First-principles data

Calculations on Ti2Co (Fm-3m) with PBE yield a DOS near EF (about ±0.2 eV) of 1.018 states/eV per atom.
Calculations on IrO2 (P42/mnm) (+2.4% biaxial strain in the (001) plane, other dimensions held) with PBE yield a DOS near EF (about ±0.2 eV) of 0.521 states/eV per atom.
With PBE, we obtain for B2 cobalt aluminide (Pm-3m) a DOS near EF (about ±0.2 eV) of 0.399 states/eV per atom, a Drude ħω_p (rms average over x, y and z) of 3.992 eV and a mean ρ0 × λ over crystal directions of 17.21 10⁻¹⁶ Ω m².
With PBE, we obtain for RhCuAl2 (P3m1) (on the lattice of AgCuAl2) (remark: doubtful) a DOS near EF (about ±0.2 eV) of 0.516 states/eV per atom.
With PBE, we obtain for NiCaBN (P4/nmm) a DOS near EF (about ±0.2 eV) of 0.157 states/eV per atom.
With PBE, we obtain for rock-salt ScAs (Fm-3m) (+2% biaxial strain in the (001) plane) a DOS near EF (about ±0.2 eV) of 0.136 states/eV per atom, a strain-induced change in total energy of 10.10 meV/atom and an average in-plane stress (σxx + σyy)/2 (tensile > 0) of 3.791 GPa.
Calculations on lanthanum nickel borocarbide (I4/mmm) with PBE yield a DOS near EF (about ±0.2 eV) of 0.389 states/eV per atom.
Calculations on Hf2CN (R-3m) with r2SCAN yield a DOS near EF (about ±0.2 eV) of 0.218 states/eV per atom and a mean Fermi velocity ⟨vF⟩ of 9.379 10⁵ m/s.
With PBE, we obtain for Cu6RhAl (P-6m2) a DOS near EF (about ±0.2 eV) of 0.384 states/eV per atom.
Calculations on L21 GaNi2Ta with WC yield a DOS near EF (about ±0.2 eV) of 0.546 states/eV per atom and a mean Fermi velocity ⟨vF⟩ of 3.664 10⁵ m/s.
Calculations on cubic lutetium dihydride with PBEsol yield a DOS near EF (about ±0.2 eV) of 0.192 states/eV per atom, a mean Fermi velocity ⟨vF⟩ of 7.193 10⁵ m/s, a G_VRH of 62.64 GPa, a Hill-averaged Young's modulus of 155.0 GPa, an elastic stiffness c11 of 156.0 GPa and an elastic stiffness c12 of 69.64 GPa.
With PBE, we obtain for CsIn (Fd-3m) (remark: doubtful) a DOS near EF (about ±0.2 eV) of 0.333 states/eV per atom.
Calculations on AlRu2Ni (F-43m) with PBEsol yield a DOS near EF (about ±0.2 eV) of 1.209 states/eV per atom and a mean Fermi velocity ⟨vF⟩ of 1.604 10⁵ m/s.
Calculations on MgSnO2 (R3m) (on the lattice of MgZnO2) with LDA yield a DOS near EF (about ±0.2 eV) of 0.184 states/eV per atom and a mean Fermi velocity ⟨vF⟩ of 4.654 10⁵ m/s.
With r2SCAN, we obtain for In (I4/mmm) (+1% uniaxial strain along [100]) a DOS near EF (about ±0.2 eV) of 0.424 states/eV per atom, a mean Fermi velocity ⟨vF⟩ of 15.71 10⁵ m/s and a uniaxial stress σ (positive in tension) of -0.079 GPa.
Calculations on GaNi (Pm-3m) (in the unit cell of RuGa) with PBEsol yield a DOS near EF (about ±0.2 eV) of 0.525 states/eV per atom, a mean Fermi velocity ⟨vF⟩ of 6.286 10⁵ m/s, a G_VRH of 28.07 GPa, a Hill-averaged Young's modulus of 76.24 GPa, an elastic stiffness c11 of 107.9 GPa and an elastic stiffness c12 of 80.49 GPa.